Calculated properties

formula & space group & system & theory & lowest zone-center optical phonon frequency (negative if imaginary) [cm-1] \\
\hline
Ag2TeI4 & I4/m & -1.6% biaxial strain in the (100) plane & HSE & 31.96 \\